Computed values

Calculations on Cr substituting for Ga (Cr$_{Ga}$) in rocksalt GaN (substituted fraction x = 1/27) with MACE-MPA-0+D3(BJ) (machine-learned potential) yield a ΔE$_{sub}$ of -0.41 eV.